{"formula": "MnNi2Cu2", "sg": "I4/mmm", "xc": "vdW-DF-C09", "remark": "doubtful: it includes the strain energy of another functional's geometry", "formation energy [eV/atom]": 0.1}
{"formula": "ordered InGa0.5Al0.5Se3", "sg": "No. 187", "xc": "PET-MAD-S 1.6+D3(BJ) (machine-learned potential)", "volume [Å³/atom]": 24}